Calculated properties

hybrid DFT (HSE06) run on La3PdGa3Ge2 in P-62m, (10-10) surface, 18.8 Å film finished: density of states within about 0.2 eV of the Fermi level = 0.367 states/eV per atom
rVV10 run on W₃Ta₂S₅Se₅ in Cm finished: density of states within about 0.4 eV of the Fermi level = 0.280 states/eV per atom